{"formula": "MgZnCd5Te7", "sg": "Cm", "case": "at 2 GPa", "xc": "HSE06", "average volume per atom [A^3/atom]": 32.6}
{"formula": "Nb3Cu2", "sg": "I4/mmm", "xc": "MS1", "calculated band gap E_g [eV]": 0.00}
{"formula": "Cu2In2SeSTe2", "sg": "C2", "xc": "PBEsol", "lowest zone-centre optic mode frequency (negative when imaginary) [cm-1]": 53.29}
{"formula": "Cs2Rb2Au2AsP", "sg": "Pm", "xc": "EV93", "hole conductivity effective mass (directional harmonic mean) [m_e]": 1.599}
{"formula": "MgCd3Te3Se", "sg": "Pm", "xc": "PBEsol", "remark": "doubtful", "static k value": 10.4}
{"formula": "monoclinic nitrogen dioxide", "case": "at 2 GPa", "xc": "PBEsol+D3", "lowest zone-centre optic mode frequency (negative when imaginary) [cm-1]": 61.63}
{"formula": "Cd2Zn4SeTe5", "sg": "P3m1", "xc": "PET-OMAD-S (machine-learned potential)", "Voigt–Reuss–Hill shear modulus [GPa]": 19.26, "E_Hill [GPa]": 50.77, "elastic stiffness constant C11 [GPa]": 73.27, "elastic stiffness constant C12 [GPa]": 31.15, "elastic stiffness constant C13 [GPa]": 30.46, "elastic stiffness constant C33 [GPa]": 88.44}
{"formula": "NaLiSeO4", "sg": "F-43m", "xc": "MACE-MPA-0+D3(BJ) (machine-learned potential)", "remark": "without LO-TO splitting", "highest phonon wavenumber at q = 0 (without LO–TO splitting) [cm-1]": 917}
{"formula": "MnPt5", "sg": "Cmmm", "case": "biaxially strained by +2% in the (010) plane", "xc": "LDA", "DOS near E_F (about ±0.2 eV) [states/eV per atom]": 1.145, "electron spin polarization in an energy window around E_F [%]": 22.74, "highest spin magnetic moment among all atomic sites [Bohr magnetons]": 3.580}
{"formula": "AgCuAl2O4", "sg": "P-6m2", "xc": "MACE-MPA-0 (machine-learned potential)", "remark": "without LO-TO splitting", "highest phonon wavenumber at q = 0 (without LO–TO splitting) [cm-1]": 732}
{"formula": "scheelite-type calcium molybdate", "case": "biaxially strained by -2% in the (001) plane", "xc": "r2SCAN", "static k value": 10.7, "expt.": "unstrained CaMoO4 (I41/a): static permittivity = 9.5 (ceramic, microwave, sintered with Y2O3-Li2O aid at 775 C)"}
{"formula": "Sr2AuSb", "sg": "P4/mmm", "xc": "PBEsol", "remark": "without LO-TO splitting", "highest phonon wavenumber at q = 0 (without LO–TO splitting) [cm-1]": 148}
{"formula": "C15 NbCr2", "sg": "Fd-3m", "case": "biaxially strained by +1% in the (001) plane", "xc": "r2SCAN", "lowest zone-centre optic mode frequency (negative when imaginary) [cm-1]": 192.5}
{"formula": "Mg2CdZn3O6", "sg": "P3m1", "xc": "PBEsol", "ΔH_f [eV atom⁻¹]": -1.76}
{"formula": "Zr4GeSi", "sg": "I422", "case": "biaxially strained by -1.5% in the (100) plane", "xc": "HISS", "calculated band gap E_g [eV]": 0.00}
{"formula": "AlGa3C2O2", "sg": "Fmm2", "xc": "HISS", "average volume per atom [A^3/atom]": 11.7}
{"formula": "MgSnZn2Te4", "sg": "C2/m", "xc": "PBEsol", "average volume per atom [A^3/atom]": 25.3}
{"formula": "TiPd2", "sg": "I4/mmm", "case": "uniaxial strain ∥ [001]: -2%", "xc": "PET-MAD-S 1.6 (machine-learned potential)", "remark": "without LO-TO splitting", "highest phonon wavenumber at q = 0 (without LO–TO splitting) [cm-1]": 219}
{"formula": "Mo4RuAlN2", "sg": "P-6m2", "xc": "TM", "DOS near E_F (about ±0.2 eV) [states/eV per atom]": 0.687}
{"formula": "Cs3AgO", "sg": "P63/mmc", "xc": "r2SCAN+D4", "maximum zone-centre phonon frequency ω_max of the modelled cell [cm-1]": 315.4}
{"formula": "LaRu2Ge2", "sg": "I4/mmm", "xc": "LDA", "DOS near E_F (about ±0.2 eV) [states/eV per atom]": 0.453}
{"formula": "Ta2WSiC4", "sg": "P3m1", "case": "+1.6% biaxial strain in the (0001) plane", "xc": "r2SCAN", "strain component in the direction normal to (0001) [%]": -1.385}
{"formula": "VMnGa", "sg": "I4mm", "xc": "PET-OMat-S (machine-learned potential)", "Voigt–Reuss–Hill shear modulus [GPa]": 75.84, "E_Hill [GPa]": 192.6, "elastic stiffness constant C11 [GPa]": 211.5, "elastic stiffness constant C12 [GPa]": 98.82, "elastic stiffness constant C13 [GPa]": 107.1, "elastic stiffness constant C33 [GPa]": 204.6}
{"formula": "MgS2", "sg": "Pa-3", "case": "-2% biaxial strain in the (001) plane", "xc": "r2SCAN", "remark": "without LO-TO splitting", "highest phonon wavenumber at q = 0 (without LO–TO splitting) [cm-1]": 508}